AlN, sulfur-for-nitrogen substitution next to a nitrogen vacancy defect (SN–VN), charge +1, spin 1/2, about C1 symmetry, nucleus: S with 4 Al at 2.21 to 2.27 Å, part of the defect, 2.27 Å from the atom with the most spin; DD-PBE0 on HSE06 geometries; ³³S quadrupolar coupling constant CQ: -3.61 MHz; N↑ − N↓ in the atom's Voronoi cell: 0.006 electrons
α-quartz SiO₂, boron-for-silicon substitution next to a sulfur-for-oxygen substitution (BSi–SO), charge +2, spin 1/2, about C1 symmetry, nucleus: S with 1 O at 1.58 Å and 1 Si at 2.36 Å, part of the defect and with the most spin; r2SCAN on HSE06 geometries (remark: the sign means little, as η is near 1); ³³S quadrupolar coupling constant CQ: -36.3 MHz
Si, sulfur on a lattice site next to selenium on a lattice site (SSi–SeSi), charge +1, spin 1/2, about C3v symmetry, nucleus: S with 3 Si at 2.29 Å, part of the defect, 2.29 Å from the atom with the most spin; PBEsol on HSE06 geometries (remark: probably depends on the cell's size; sensitive to the k-mesh); ³³S quadrupolar coupling constant CQ: 27.8 MHz; N↑ − N↓ in the atom's Voronoi cell: 0.022 electrons
monoclinic HfO2 (P21/c), Ca on Hf's site next to S on O's site, charge +1, spin 1/2, on the O site with 3 Hf at a mean 2.08 Å, about C1 symmetry, nucleus: S with 1 O at 1.64 Å, 2 Hf at 2.50 to 2.60 Å and 1 Ca at 2.68 Å, part of the defect and with the most spin; r2SCAN on HSE06 geometries (remark: this charge is never the stable one; the sign means little, as η is near 1); ³³S quadrupolar coupling constant CQ: -47.2 MHz